Q: What does hybrid DFT (HSE06) give for a (100) slab of In1 Pt4 [I4/m, No. 87] (12.5 Å thick)?
A: The theoretical band gap E_g is 0.00 eV.